Calculated properties

formula & symmetry & functional & frequency of the lowest Γ-point optical mode (negative values denote imaginary frequencies) [cm⁻¹] \\
\hline
Au2PdSn3 & R-3c & SevenNet-0 (machine-learned potential) & 22.48 \\
PdFe2 & P-3m1 & EAM (force field) & 83.03 \\